compound, symmetry, case, method, remark, DOS near E_F (about ±0.2 eV) [states/eV per atom], spin polarization ratio near the Fermi energy [%], maximum local spin moment [μ_B]
(100) Pt2Pd2Ni5 surface, C2/m, 5.2 Å thick layer, HISS, "doubtful: the cells may be in different spin or electronic states, so their differences needn't come from the stated change", 0.261, -18.99, 1.209